Calculated properties

r²SCAN run on amorphous InGaZnO4, O atom (bonded to 2 In, 1 Ga and 1 Zn; to 1 In, 1 Ga and 2 Zn without the defect; 2.80 Å from the defect) at interstitial H (charge +1; as a hydroxyl; nearest metals Zn at 2.4 Å, Zn at 2.5 Å, Zn at 2.6 Å, In at 2.7 Å and Zn at 2.9 Å) (remark: not checked against measurements; a learned potential made the glass; includes a lasting rearrangement of the glass; without the cell's charged background, about 0.2 eV higher per unit of positive charge; with the core hole its sign may differ) finished: initial-state ΔBE(O 1s) vs. the O mean in the defect-free film = 0.47 eV, O 1s BE shift (initial state only, same atom, defective minus pristine) = 0.30 eV